Task: estimate the DD-PBE0 on HSE06 geometries result for the Sb_N defect in hexagonal gallium nitride (charge +1, spin 1/2, about C1 symmetry, nucleus: Ga with 3 N at 1.93 Å and 1 Sb at 2.40 Å, 2.4 Å from the atom with the most spin).
Answer: CQ(⁶⁹Ga) 19.0 MHz and integrated spin magnetization in the atom's Voronoi volume -0.001 electrons